Calculations on the 12 O atoms (those within 4 Å of the defect) at an O vacancy holding one H (charge +1; as H on metal; the missing O was bonded to 4 Zn; nearest metals Zn at 1.8 Å, Zn at 1.8 Å, Zn at 2.0 Å, Zn at 2.4 Å and Zn at 3.1 Å) in amorphous In-Zn-O with In:Zn = 1:2 with r²SCAN (remark: not checked against measurements; a learned potential made the glass; without the cell's charged background, about 0.2 eV higher per unit of positive charge) yield an average initial-state O 1s core-level binding energy shift relative to the same atoms in the defect-free structure of 0.16 eV.